We ran vdW-DF3-opt2 on Zr$_{6}$PtAl$_{2}$ in P$\bar{6}$2m and found that its electronic DOS in a window of about ±0.2 eV centered on the Fermi energy is 1.107 states/eV per atom.
When Ta$_{6}$PtAg in Pm$\bar{3}$ is calculated with r²SCAN (remark: doubtful: the average over energy may be far from the value at the Fermi level itself, and can even change the other way), the electronic DOS in a window of about ±0.2 eV centered on the Fermi energy is 1.061 states/eV per atom.
We ran PBEsol on La2Ga3Ge in Pmm2 and found that its electronic DOS in a window of about ±0.2 eV centered on the Fermi energy is 0.360 states/eV per atom, its unscreened plasma energy averaged over polarisation directions is 3.528 eV and its orientationally averaged ρλ figure of merit is 20.87 10⁻¹⁶ Ω m².
We ran HSE06 on CaPdRuGe$_{2}$ in I$\bar{4}$m2 and found that its electronic DOS in a window of about ±0.2 eV centered on the Fermi energy is 0.239 states/eV per atom, its shear modulus (VRH average) is 64.49 GPa, its Young's modulus (Voigt–Reuss–Hill average) is 162.2 GPa, its elastic modulus C$_{11}$ is 202.1 GPa, its elastic modulus C$_{12}$ is 80.62 GPa and its elastic modulus C$_{13}$ is 67.49 GPa.
We ran MS-B86bl on ScPtNi$_{2}$ in P4/mmm (at p = 10 GPa) and found that its electronic DOS in a window of about ±0.2 eV centered on the Fermi energy is 0.571 states/eV per atom, its average v$_{F}$ is 3.082 10⁵ m/s, its electron spin polarization in an energy window around E$_{F}$ is -62.60 % and its largest atomic spin magnetic moment is 0.379 μ_B.
We ran PBEsol on Pb7Sn3 in C2/m (-2% biaxial strain in the (001) plane) and found that its electronic DOS in a window of about ±0.2 eV centered on the Fermi energy is 0.503 states/eV per atom and its average in-plane normal stress (+ tensile, − compressive) is -1.287 GPa.
When CaAu2Al in P63/mmc is calculated with r2SCAN+SOC, the electronic DOS in a window of about ±0.2 eV centered on the Fermi energy is 0.352 states/eV per atom.
We ran LDA on Ta$_{2}$TiSi$_{2}$C$_{5}$ in P3m1 and found that its electronic DOS in a window of about ±0.2 eV centered on the Fermi energy is 0.329 states/eV per atom.
When NbRu$_{2}$Al in Fm$\bar{3}$m (+0.5% [111] uniaxial strain) is calculated with r2SCAN+rVV10, the electronic DOS in a window of about ±0.2 eV centered on the Fermi energy is 0.046 states/eV per atom, the E$_{strain}$ is 0.324 meV per atom and the uniaxial stress σ (positive in tension) is 1.648 GPa.
When Sc$_{4}$NSe$_{3}$ in Cmmm is calculated with r2SCAN+D3(BJ), the electronic DOS in a window of about ±0.2 eV centered on the Fermi energy is 0.398 states/eV per atom.
We ran LDA on LaY$_{4}$Au in P4/mmm and found that its electronic DOS in a window of about ±0.2 eV centered on the Fermi energy is 1.478 states/eV per atom.
We ran LDA on HfTi$_{2}$C in Cmmm and found that its electronic DOS in a window of about ±0.2 eV centered on the Fermi energy is 0.809 states/eV per atom and its average v$_{F}$ is 2.856 10⁵ m/s.